Computed values

1. orthorhombic TaSc2LuO7 (C222_1, orthorhombic): GGA-PBE (remark: doubtful) electron effective mass m* 1.17 m_0